DFT results

With PBE0-D3(BJ), we obtain for the gas-phase reaction Mo(nPr)Cl5 → MoCl5 + nPr a BDE at 298 K of 57.6 kJ/mol and a ΔrS(298 K, 1 bar) of 203 J/(mol K).

With ωB97M-V//PBE0-D3(BJ), we obtain for the gas-phase reaction HfCl4(NCMe) → HfCl4 + MeCN (NCMe: acetonitrile) (remark: not checked against measurements) a BDE at 298 K of 68.0 kJ/mol, a ΔrG (298 K, 1 bar) of 28 kJ/mol, a ΔrG (500 K, 1 bar) of -2 kJ/mol and a ΔrG (700 K, 1 bar) of -31 kJ/mol.

With r²SCAN-D4//PBE0-D3(BJ), we obtain for the gas-phase reaction MoCl(NH2)4 → Mo(NH2)4 + Cl a BDE at 298 K of 370.1 kJ/mol.

With CCSD(T)//PBE0-D3(BJ), we obtain for the gas-phase reaction V(NtBu)(OEt)3 → V(NtBu)(OEt)2 + OEt (remark: not checked against measurements) a BDE at 298 K of 375.6 kJ/mol.

Calculations on the gas-phase reaction Ru(CO)4(py) → Ru(CO)3(py) + CO (py: pyridine) with ωB97M-V//PBE0-D3(BJ) (remark: this method missed its lab check) yield a BDE at 298 K of 108.8 kJ/mol, a ΔrG (298 K, 1 bar) of 64 kJ/mol, a ΔrG (500 K, 1 bar) of 33 kJ/mol and a ΔrG (700 K, 1 bar) of 2 kJ/mol.

With r²SCAN-D4//PBE0-D3(BJ), we obtain for the gas-phase reaction MoO(NEt2)4 → MoO(NEt2)3 + NEt2 (remark: not checked against measurements) a BDE at 298 K of 152.8 kJ/mol.

With ωB97M(2)//PBE0-D3(BJ), we obtain for the gas-phase reaction TiBr(NMe2)3 → Ti(NMe2)3 + Br a BDE at 298 K of 429.9 kJ/mol.

Calculations on the gas-phase reaction ZnCpMe → ZnCp + Me with PBE0-D3(BJ) (remark: the same calculation in ωB97M-V missed its lab check) yield a BDE at 298 K of 292.8 kJ/mol and a ΔrS(298 K, 1 bar) of 153 J/(mol K).

With PBE0-D3(BJ), we obtain for the gas-phase reaction ZnHF → ZnF + H a BDE at 298 K of 325.8 kJ/mol and a ΔrS(298 K, 1 bar) of 115 J/(mol K).

Calculations on the gas-phase reaction SiCl(NH2)3 → SiCl(NH2)2 + NH2 with ωB97M(2)//PBE0-D3(BJ) (remark: not checked against measurements) yield a BDE at 298 K of 474.1 kJ/mol.

With PBE0-D3(BJ), we obtain for the gas-phase reaction BCl2(NMe2) → BCl2 + NMe2 (remark: not checked against measurements) a BDE at 298 K of 505.8 kJ/mol and a ΔrS(298 K, 1 bar) of 196 J/(mol K).

With r²SCAN-D4//PBE0-D3(BJ), we obtain for the gas-phase reaction PtCpMe3 → PtCpMe2 + Me (remark: not checked against measurements) a BDE at 298 K of 201.8 kJ/mol.